Simulation summary

Ba6N3HCl2 in P-3m1 by r2SCAN+rVV10 => root-mean-square displacement of barium along the c axis at 298 K 0.107 angstrom, root-mean-square displacement of barium perpendicular to the c axis at 298 K 0.110 angstrom, root-mean-square displacement of nitrogen along the c axis at 298 K 0.154 angstrom, root-mean-square displacement of nitrogen perpendicular to the c axis at 298 K 0.133 angstrom, root-mean-square displacement of hydrogen along the c axis at 298 K 0.178 angstrom, root-mean-square displacement of hydrogen perpendicular to the c axis at 298 K 0.199 angstrom
orthorhombic La2Rh3Sn5 in Ibam by DFT-r2SCAN => root-mean-square displacement of lanthanum atoms along a at 298 K 0.093 angstrom, root-mean-square displacement of lanthanum atoms along b at 298 K 0.088 angstrom, root-mean-square displacement of lanthanum along the c axis at 298 K 0.098 angstrom, root-mean-square displacement of rhodium atoms along a at 298 K 0.088 angstrom, root-mean-square displacement of rhodium atoms along b at 298 K 0.086 angstrom, root-mean-square displacement of rhodium along the c axis at 298 K 0.097 angstrom
La4N2S3 in C2/m by r2SCAN+rVV10 => root-mean-square displacement of lanthanum atoms along a at 298 K 0.082 angstrom, root-mean-square displacement of lanthanum atoms along b at 298 K 0.075 angstrom, root-mean-square displacement of lanthanum along the c axis at 298 K 0.078 angstrom, root-mean-square displacement of nitrogen atoms along a at 298 K 0.096 angstrom, root-mean-square displacement of nitrogen atoms along b at 298 K 0.087 angstrom, root-mean-square displacement of nitrogen along the c axis at 298 K 0.090 angstrom
Gd2B4O9 in P-1 by DFT-r2SCAN => root-mean-square displacement of oxygen atoms along a at 298 K 0.068 angstrom, root-mean-square displacement of oxygen atoms along b at 298 K 0.071 angstrom, root-mean-square displacement of oxygen along the c axis at 298 K 0.070 angstrom
tetragonal BaPr2In2O7 in P42/mnm by DFT-r2SCAN => root-mean-square displacement of barium along the c axis at 298 K 0.087 angstrom, root-mean-square displacement of barium perpendicular to the c axis at 298 K 0.098 angstrom, root-mean-square displacement of praseodymium along the c axis at 298 K 0.065 angstrom, root-mean-square displacement of praseodymium perpendicular to the c axis at 298 K 0.071 angstrom, root-mean-square displacement of indium along the c axis at 298 K 0.071 angstrom, root-mean-square displacement of indium perpendicular to the c axis at 298 K 0.059 angstrom
monoclinic KLaP4O12 in P21 by DFT-r2SCAN => root-mean-square displacement of phosphorus atoms along a at 298 K 0.085 angstrom, root-mean-square displacement of phosphorus atoms along b at 298 K 0.084 angstrom, root-mean-square displacement of phosphorus along the c axis at 298 K 0.087 angstrom, root-mean-square displacement of oxygen atoms along a at 298 K 0.116 angstrom, root-mean-square displacement of oxygen atoms along b at 298 K 0.116 angstrom, root-mean-square displacement of oxygen along the c axis at 298 K 0.124 angstrom
rhombohedral Mg2Al3CrS8 in R-3m by DFT-r2SCAN => root-mean-square displacement of sulfur along the c axis at 298 K 0.083 angstrom, root-mean-square displacement of sulfur perpendicular to the c axis at 298 K 0.082 angstrom
monoclinic NiPtSi2 in P21/m by DFT-r2SCAN => root-mean-square displacement of silicon atoms along a at 298 K 0.072 angstrom, root-mean-square displacement of silicon atoms along b at 298 K 0.071 angstrom, root-mean-square displacement of silicon along the c axis at 298 K 0.071 angstrom
orthorhombic Ba2Sc2O5 in Pbam by DFT-r2SCAN => root-mean-square displacement of barium atoms along a at 298 K 0.084 angstrom, root-mean-square displacement of barium atoms along b at 298 K 0.082 angstrom, root-mean-square displacement of barium along the c axis at 298 K 0.078 angstrom, root-mean-square displacement of scandium atoms along a at 298 K 0.064 angstrom, root-mean-square displacement of scandium atoms along b at 298 K 0.065 angstrom, root-mean-square displacement of scandium along the c axis at 298 K 0.068 angstrom
hexagonal MoBr3 in P63/mcm by r2SCAN+U+rVV10 => root-mean-square displacement of molybdenum along the c axis at 298 K 0.145 angstrom, root-mean-square displacement of molybdenum perpendicular to the c axis at 298 K 0.135 angstrom, root-mean-square displacement of bromine along the c axis at 298 K 0.165 angstrom, root-mean-square displacement of bromine perpendicular to the c axis at 298 K 0.158 angstrom
monoclinic Mg2MnN2 in C2/m by DFT-r2SCAN => root-mean-square displacement of magnesium atoms along a at 298 K 0.078 angstrom, root-mean-square displacement of magnesium atoms along b at 298 K 0.068 angstrom, root-mean-square displacement of magnesium along the c axis at 298 K 0.082 angstrom, root-mean-square displacement of manganese atoms along a at 298 K 0.078 angstrom, root-mean-square displacement of manganese atoms along b at 298 K 0.081 angstrom, root-mean-square displacement of manganese along the c axis at 298 K 0.074 angstrom
rhombohedral ordered In0.5Al0.5BO3 in R-3 by DFT-r2SCAN => root-mean-square displacement of indium along the c axis at 298 K 0.059 angstrom, root-mean-square displacement of indium perpendicular to the c axis at 298 K 0.059 angstrom, root-mean-square displacement of aluminum along the c axis at 298 K 0.061 angstrom, root-mean-square displacement of aluminum perpendicular to the c axis at 298 K 0.056 angstrom, root-mean-square displacement of boron along the c axis at 298 K 0.070 angstrom, root-mean-square displacement of boron perpendicular to the c axis at 298 K 0.058 angstrom
orthorhombic Ca(N3)2 in Fddd by DFT-r2SCAN => root-mean-square displacement of calcium atoms along a at 298 K 0.091 angstrom, root-mean-square displacement of calcium atoms along b at 298 K 0.090 angstrom, root-mean-square displacement of calcium along the c axis at 298 K 0.107 angstrom, root-mean-square displacement of nitrogen atoms along a at 298 K 0.107 angstrom, root-mean-square displacement of nitrogen atoms along b at 298 K 0.116 angstrom, root-mean-square displacement of nitrogen along the c axis at 298 K 0.133 angstrom
hexagonal SrScSi4N7 in P63mc by DFT-r2SCAN => root-mean-square displacement of nitrogen along the c axis at 298 K 0.066 angstrom, root-mean-square displacement of nitrogen perpendicular to the c axis at 298 K 0.070 angstrom
monoclinic NaSr2AlP3 in C2/m by DFT-r2SCAN => root-mean-square displacement of sodium atoms along a at 298 K 0.179 angstrom, root-mean-square displacement of sodium atoms along b at 298 K 0.112 angstrom, root-mean-square displacement of sodium along the c axis at 298 K 0.195 angstrom, root-mean-square displacement of strontium atoms along a at 298 K 0.107 angstrom, root-mean-square displacement of strontium atoms along b at 298 K 0.109 angstrom, root-mean-square displacement of strontium along the c axis at 298 K 0.095 angstrom
monoclinic MgTeO4 in P21/c by DFT-r2SCAN => root-mean-square displacement of oxygen atoms along a at 298 K 0.073 angstrom, root-mean-square displacement of oxygen atoms along b at 298 K 0.079 angstrom, root-mean-square displacement of oxygen along the c axis at 298 K 0.074 angstrom